Within LAK, α2-GaTi3 (remark: doubtful) is found to have a mean density of states in a window of roughly ±0.2 eV centred on E_F of 0.614 states/eV per atom.
orthorhombic AuIn2Sb3 (space group Imm2, no. 44) was studied in DFT (r2SCAN), where its mean density of states in a window of roughly ±0.2 eV centred on E_F equals 0.421 states/eV per atom.
rhombohedral GaBPSb (space group R3m, no. 160) was studied in rev-vdW-DF2, where its mean density of states in a window of roughly ±0.2 eV centred on E_F equals 0.352 states/eV per atom.
Within DFT (PBE), FeB-type HfSi is found to have a mean density of states in a window of roughly ±0.2 eV centred on E_F of 0.232 states/eV per atom.
Within DFT (PBE), AgCu2Co2 (space group R3m) is found to have a mean density of states in a window of roughly ±0.2 eV centred on E_F of 0.928 states/eV per atom, a spin polarization near E_F of -66.49 %, a largest atomic spin magnetic moment of 1.728 Bohr magnetons, an unscreened plasma energy averaged over polarisation directions of 6.405 eV, an intraband plasma energy for polarisation parallel to the basal plane of 6.568 eV and a free-carrier plasma energy in the c direction of 6.067 eV.
hexagonal NbFeSe4 (space group P-6m2, no. 187) was studied in DFT (LDA), where its mean density of states in a window of roughly ±0.2 eV centred on E_F equals 0.720 states/eV per atom, its spin polarization near E_F equals -14.98 % and its largest atomic spin magnetic moment equals 1.524 Bohr magnetons.
Within rev-vdW-DF2, cubic GaAgPtZn (space group F-43m, no. 216) is found to have a mean density of states in a window of roughly ±0.2 eV centred on E_F of 0.346 states/eV per atom and a mean magnitude of the group velocity on the Fermi surface of 9.558 10⁵ m/s.
tetragonal NiPtIr3Si5 (space group P4mm, no. 99) was studied in DFT (PBEsol), where its mean density of states in a window of roughly ±0.2 eV centred on E_F equals 0.528 states/eV per atom.
Within DFT (PBE), trigonal Bi2ZrCu2 (space group P-3m1, no. 164) is found to have a mean density of states in a window of roughly ±0.2 eV centred on E_F of 0.417 states/eV per atom.
A sheet of Pt3Se4Te2 (-1% biaxial strain in its plane) was studied in DFT (PBE), where its mean density of states in a window of roughly ±0.2 eV centred on E_F equals 0.258 states/eV per atom.
tetragonal Ru2NbTa (space group P4/mmm, no. 123) was studied in DFT (LDA), where its mean density of states in a window of roughly ±0.2 eV centred on E_F equals 0.889 states/eV per atom and its mean magnitude of the group velocity on the Fermi surface equals 3.968 10⁵ m/s.
Within DFT (LDA), hexagonal VMoS2Se2 (space group P-6m2, no. 187) (+1.5% biaxial strain in the (0001) plane) is found to have a mean density of states in a window of roughly ±0.2 eV centred on E_F of 0.567 states/eV per atom, a spin polarization near E_F of -7.81 % and a largest atomic spin magnetic moment of 0.097 Bohr magnetons.
hexagonal WSi2 (space group P6/mmm, no. 191) was studied in DFT (PBE), where its mean density of states in a window of roughly ±0.2 eV centred on E_F equals 0.424 states/eV per atom and its total-energy difference E − E_P6222 equals 611.1 meV atom⁻¹.
Within LAK, cubic NbAlPbLaO6 (space group F-43m, no. 216) is found to have a mean density of states in a window of roughly ±0.2 eV centred on E_F of 0.540 states/eV per atom.
Within DFT (PBE), tetragonal ZnHgMg2O4 (space group P4mm, no. 99) (+2.4% shear strain between [110] and [001]) (remark: doubtful) is found to have a mean density of states in a window of roughly ±0.2 eV centred on E_F of 0.034 states/eV per atom.
orthorhombic HFeSe2 (space group Cmcm, no. 63) was studied in DFT (r2SCAN), where its mean density of states in a window of roughly ±0.2 eV centred on E_F equals 0.363 states/eV per atom, its spin polarization near E_F equals -24.78 % and its largest atomic spin magnetic moment equals 1.487 Bohr magnetons.